Computed values

Cu3C (space group R-3c, rhombohedral) by PBEsol => mean density of states in a window of roughly ±0.4 eV centred on E_F 0.494 states/eV per atom, elastic stiffness constant C11 144.7 GPa, elastic stiffness constant C12 130.0 GPa, elastic stiffness constant C13 118.2 GPa, elastic stiffness constant C33 158.2 GPa, elastic stiffness constant C44 22.36 GPa
ordered ZrTaSi0.5Ge0.5 (space group Imma, orthorhombic), +1% (001) biaxial strain by r2SCAN+SOC => V/N 19 Å³/atom
Ga2S3 (space group Imm2, orthorhombic), -0.5% (001) biaxial strain by PBEsol => wavenumber of the lowest-lying optical phonon at the Brillouin zone centre (negative if imaginary) 77.17 cm⁻¹
YAu4Sn (space group P6/mmm, hexagonal) by r²SCAN => mean density of states in a window of roughly ±0.2 eV centred on E_F 0.406 states/eV per atom
CdSnPAs (space group I212121) by HISS => calculated E_g (direct) 1.157 eV, hole effective mass m_h* harmonically averaged over directions 0.169 m₀
Cs2AuH5 (space group I4mm) by PBEsol (remark: doubtful) => mean high-frequency relative permittivity 3.287, long-wavelength index of refraction (isotropic average) 1.813
KCe2FeO6 (space group R-3, rhombohedral) by PBEsol => elastic stiffness constant C44 20.03 GPa, ν_H 0.283, polycrystalline P-wave velocity 4.588 km/s, S-wave velocity of the polycrystalline material 2.522 km/s, Debye characteristic temperature from elastic data 337.9 K
YWN3 (space group R3c), -3% uniaxial strain along [11-20] by PBEsol => calculated bandgap energy 1.2 eV
Ga2Si2O7 (space group C2/m) by r²SCAN => density 4.471 g/cm^3, average distance from each atom to its closest neighbor 1.673 angstrom, lattice parameter a 6.279 angstrom, b 8.073 angstrom, c 4.669 angstrom, angle β between the conventional lattice vectors a and c 105.1 degrees
Sc2NS (space group P6_3/mmc, hexagonal) by HSE06 (remark: doubtful: it includes the strain energy of another functional's geometry) => formation energy per atom -2.0 eV atom⁻¹
chalcopyrite AgAlSe2 (space group I-42d, tetragonal) by r²SCAN => elastic stiffness constant C44 21.46 GPa, ν_H 0.365, polycrystalline P-wave velocity 4.102 km/s, S-wave velocity of the polycrystalline material 1.893 km/s, Debye characteristic temperature from elastic data 218.4 K
Ti6Ga2As (space group P-62m, hexagonal) by PBEsol => electrical resistivity at 300 K 50 uOhm cm
RbCO3 (space group R-3c), on the lattice of CsCO3 by HSE06 => calculated bandgap energy 0.0 eV
Sr3Ga2As4 (space group C2/m, monoclinic) by HSE06 (remark: doubtful) => calculated E_g (direct) 0.610 eV
AgCuGa4 (space group P4/mmm, tetragonal) by MACE-MPA-0 (machine-learned potential) => formation energy per atom 0.0 eV atom⁻¹
TiMo2CN2 (space group P3m1) by BEEF-vdW => V/N 10 Å³/atom